Within rev-vdW-DF2 with HSE06 band edges, a substitutional Co impurity at the Al site (Co$_{Al}$) in Ga$_{7}$AlAs$_{8}$ (F-43m, no. 216) (ordered compound, μ$_{i}$ set to the pure elements) (remark: not checked against measurements) is found to have a formation energy for E$_{F}$ in the middle of the band gap of 1.87 eV and a favored charge state for the Fermi level at the gap center of -1 e. Nb on Zr's site in monoclinic ZrO2 (P21/c) (charge 0, spin 1/2, about C1 symmetry, nucleus: O with 1 Nb at 2.13 Å and 3 Zr at 2.16 to 2.27 Å, 2.13 Å from the atom with the most spin) was studied in DD-PBE0 on HSE06 geometries, where its ¹⁷O hyperfine coupling (A$_{xx}$ + A$_{yy}$ + A$_{zz}$)/3 equals 1.32 MHz, its anisotropic ¹⁷O hyperfine coupling constant b (A∥ = a + 2b) equals -2.95 MHz and its Voronoi atomic spin population ρ equals 0.025 electrons. Ni(EtCp)2 adsorbed on Al/Ni-terminated NiAl(110) precovered with 11.0 H per nm² (in-plane cell area 1.64 nm²) was studied in rev-vdW-DF2, where its d$_{max}$(C-C) within the adsorbate equals 1.53 Å and its longest intra-adsorbate Ni-C bond length equals 2.17 Å. a 5-atom Mg cluster on Ru(0001), with a quarter layer of O in hcp hollows (2×2) (lowest form found, unreacted with the surface) was studied in r2SCAN+rVV10 (remark: this method missed its lab check; a much lower form may have been missed; a larger cell may hold a lower, longer shape; rests on an intact structure that is metastable against reacting with the surface; the slab's magnetism may be an artefact), where its cluster binding energy per atom vs. separated adatoms on the surface (positive = bound) equals -0.06 eV, its energy required to detach a single atom from the cluster onto the bare surface as an isolated adatom equals -0.22 eV, its energy per atom relative to the bulk metal equals -0.64 eV, its cohesive energy per atom of the adsorbed cluster, including its bonding to the surface, vs. free atoms (positive = bound) equals 2.46 eV and its fragmentation energy into adsorbed clusters of 3 and 2 atoms equals -0.37 eV.